When Ta₂Nb₄CN₂ (C2) is calculated with SevenNet-0 (machine-learned potential), the lowest optical phonon at the zone centre (negative if imaginary) is 97.14 cm⁻¹. We ran PET-OMat-S (machine-learned potential) on V₃Mo₅ (P4/mmm) (at a pressure of 8 GPa) and found that its lowest optical phonon at the zone centre (negative if imaginary) is 69.16 cm⁻¹. We ran r2SCAN on ScZrGe₂As₂ (P4mm) and found that its lowest optical phonon at the zone centre (negative if imaginary) is 70.27 cm⁻¹. We ran PET-OMat-S (machine-learned potential) on Cs2ZnCl4 (I4/mmm) and found that its lowest optical phonon at the zone centre (negative if imaginary) is -79.80 cm⁻¹. We ran PBEsol on AlMo7 (P4/mmm) and found that its lowest optical phonon at the zone centre (negative if imaginary) is 143.2 cm⁻¹. When BeCdGeTe₄ (I-4) is calculated with PET-MAD-S 1.6 (machine-learned potential), the lowest optical phonon at the zone centre (negative if imaginary) is 53.59 cm⁻¹. We ran PET-MAD-S 1.6 (machine-learned potential) on AgZn₂InS₄ (I-42m) and found that its lowest optical phonon at the zone centre (negative if imaginary) is 52.83 cm⁻¹, its mean lattice thermal conductivity at 300 K is 2.590 W/(m K), its lattice thermal conductivity across the c axis at 300 K is 2.653 W/(m K), its lattice thermal conductivity along the c axis at 300 K is 2.463 W/(m K) and its mean lattice thermal conductivity at 300 K with a single isotope of each element is 2.619 W/(m K). When VPt (P4/mmm) (+1% uniaxial strain along [001]) is calculated with MEAM (force field), the lowest optical phonon at the zone centre (negative if imaginary) is 216.0 cm⁻¹.